{"compound": "Rb3BrI2(110) surface", "space_group": "#123", "system": "9.1 Å film", "method": "DFT (PBEsol)", "conduction band minimum below the vacuum level [eV]": 1.76}
{"compound": "HgTe (mercury telluride)", "space_group": "#216", "system": "(110) slab, 11.5 Å film", "lab value": "HgTe (F-43m): ionisation energy = 5.5 eV (photoelectric threshold)", "method": "DFT (PBE)", "VBM depth below vacuum [eV]": 4.47}